First-principles data

compound & space group & system & method & remark & result \\
\hline
aqueous cleavage of the Si-O bond of Si(OH)2-O in the ring Si(OH)2O(SiH2O) (a cluster model of strained SiO2) by acid hydrolysis with H3O⁺ & - & 3 further explicit waters, etchant at 1 mol/L, associative path & LC-ωPBE-D3(BJ)/SMD//B3LYP-D4 & this method missed its lab check; probably too high, as the hydronium must stay beside the bond & activation free energy at 25 °C (largest rise from the reactants or any earlier minimum) 52.3 kJ/mol; log₁₀(k_TST/s⁻¹) per bond (25 °C, [etchant] = 1 M) 3.6 \\
gas-phase dissociative ionization e⁻ + BH2Ph → BH2 + Ph⁺ + 2 e⁻ & - & - & PBE0-D3(BJ)//ωB97X-D3(BJ) & not checked against measurements & thermochemical threshold E_th(0 K) 13.27 eV \\
atomic Si adsorbed on Si-terminated C54-TiSi2(111) precovered with 8.8 Si per nm² & - & 1.36 nm² cell & optB88-vdW//rev-vdW-DF2 & the same calculation in rev-vdW-DF2 missed its lab check on clean surfaces & energy of formation from SiH4(g) and H2(g) 0.58 eV \\
dissociative electron attachment to gas-phase BCl(NH2) forming NH2⁻ and BCl & - & - & B2GP-PLYP-D3(BJ)//ωB97X-D3(BJ) & not checked against measurements & thermochemical threshold E_th(0 K) 3.50 eV \\
wurtzite GaN & - & interstitial oxygen atom, neutral, 1e20 defects/cm³ & HSE06 (partly with r²SCAN force constants) + T-matrix and Boltzmann transport & the same calculation in r2SCAN missed its lab check & in-plane (⊥ c) lattice thermal conductivity at room temperature 98.3 W/m·K; κ_ph(300 K) along c 84.1 W/m·K \\
one Ta dopant at a first-layer Al lattice site of the Al(111) slab & - & - & rev-vdW-DF2 & this method missed its lab check on pure metals & formation energy of substitutional Ta on the Al site (referenced to the elemental solids) 0.08 eV; ΔE_seg (this site minus the equivalent site at 4.7 Å depth) 0.91 eV \\
WO(NH2) + NH2 dissociation channel of the isolated WO(NH2)2 molecule & - & - & B2GP-PLYP-D3(BJ)//ωB97X-D3(BJ) & not checked against measurements & energy required to break the bond at T = 0 K 4.73 eV \\
Ru(EtCp)2 adsorbed on Ir(111), with a quarter layer of O in fcc hollows (2×2) & - & coverage 0.98 per nm², intact & r²SCAN+rVV10 & partly dissociated, with a bond stretched by over 18% & Q_Bader(adsorbate), net 0.39 e; Φ(with adsorbate) − Φ(without adsorbate) -2.08 eV \\
amorphous 1:3:6 indium-gallium-zinc oxide & - & O atom (of those within 4 Å) whose 1s level changes most at an O vacancy (charge 0) & LAK with a full core hole on r²SCAN geometries & such values missed their lab check; a learned potential made the glass; some sites may ionize in a larger cell; some sites include a lasting rearrangement of the glass & average oxygen K-edge X-ray absorption threshold of 17 sites, taken where the cross section reaches 0.25 Mb with 1 eV broadening and calibration against the measured peak of ZnO 531.85 eV; lowest site-resolved O K-edge NEXAFS onset (17 sites, threshold of 0.25 Mb, spectra broadened by 1 eV and calibrated to the experimental peak of ZnO) 530.56 eV; photon energy at which the O K-edge absorption cross-section rises to 0.25 Mb (highest of 17 sites, 1 eV broadening, calibrated on the experimental ZnO peak) 532.95 eV; standard deviation (1σ) of the O K-edge absorption onset over 17 sites 0.63 eV; mean O K-edge onset energy of the 3 sites coordinated by 2 Ga and 1 Zn (at a cross section of 0.25 Mb, 1 eV broadening, aligned to the experimental ZnO peak) 532.41 eV; mean O K-edge onset energy of the 6 sites coordinated by 1 Ga and 3 Zn (at a cross section of 0.25 Mb, 1 eV broadening, aligned to the experimental ZnO peak) 531.96 eV \\
gas-phase reaction NbEt5 → NbHEt4 + C2H4 & - & - & transition-state theory on ωB97M(2)//ωB97M-V & not checked against measurements; the saddle lies below the separated products & log10 of the high-pressure-limit rate constant in s⁻¹ at 200 °C 1.0; log10 of the high-pressure-limit rate constant in s⁻¹ at 300 °C 3.0; log10 of the high-pressure-limit rate constant in s⁻¹ at 400 °C 4.4 \\
Rh2 cluster adsorbed on clean alpha-MoO3(010) & - & unreacted with the surface & rev-vdW-DF2 & the same calculation in r2SCAN+rVV10 missed its lab check; an atom lies within the surface & energy of the heaped or upright form less the flat-lying form 0.28 eV \\
amorphous HfO2 with 6.7 OH per nm² & - & reaction C6H6N* + H* → aniline at a full inhibitor layer of aniline (bound by aniline + OH* → C6H6N* + H2O; 4.2 per nm²), 1.19 nm² cell & rev-vdW-DF2//r²SCAN+rVV10 & r2SCAN+rVV10 missed its lab check on layers' densities and losses; one patch of a glass that a learned potential made & ΔE_rxn (adsorbed products) -0.44 eV \\
ZrHfO4 & No. 65 & titanium incorporated on the zirconium sublattice & DD-RSH-CAM & - & d_NN(Ti–O) at q = -1 2.05 Å; off-centre displacement of the Ti atom at charge -1 0.01 Å; d_NN(Ti–O) at q = -2 2.17 Å; off-centre displacement of the Ti atom at charge -2 0.00 Å \\
bare TiN(100) & - & reaction Ru(tmm)(CO)3 → Ru(tmm)(CO)2* + CO* (Ru(tmm)(CO)3 = tricarbonyl(trimethylenemethane)ruthenium) at a full inhibitor layer of 3-hexyne (bound by hexyne → C6H9* + ½ H2; 2.8 per nm²), 1.78 nm² cell & rev-vdW-DF2//r²SCAN+rVV10 & not checked against measurements; from a constrained structure, not a true saddle & TS energy relative to separated reactants 1.43 eV; shift of the transition-state energy by the inhibitor, inhibited less uninhibited surface, each at its best site 1.73 eV \\
gas-phase reaction CH2CHCHCCH2 → CH2CHCCCH2 + H & - & - & a collision-limit estimate on r²SCAN-D4//PBE0-D3(BJ) with Lindemann falloff & not checked against measurements & log10 of the upper-bound first-order rate constant (s⁻¹) at 300 °C under 100 Pa of N2 -13.3 \\
aqueous Ge(OH)3-H + H2O reaction (Ge-H cleavage) & - & 3 further explicit waters, in pure water, associative path & ωB97M-V/SMD//B3LYP-D4 & this method missed its lab check; ωB97M-V's barriers for Ge and SiGe are far above those from measured etch rates & gas-phase electronic contribution to ΔG‡ at 25 °C 89.1 kJ/mol; continuum solvation contribution to the Gibbs energy of activation at 25 °C 9.6 kJ/mol; contribution of the zero-point energy change to the free energy of activation at 25 °C 1.2 kJ/mol; thermal enthalpy contribution to ΔG‡ at 25 °C -2.9 kJ/mol; −TΔS contribution to ΔG‡ at 25 °C 48.3 kJ/mol \\